interstitial H atom close to the interface of amorphous HfO2 with single-layer WSe2, 6.7 Å into the amorphous HfO2 from interface 2, bonded to 1 O at charge +1, bonded to 2 Hf at charge -1 / TASK (remark: one site in one model; the same calculation in HSE06 missed its lab check) / thermodynamic charge transition level ε(+1/-1) relative to the valence band maximum of monolayer WSe2: 1.22 eV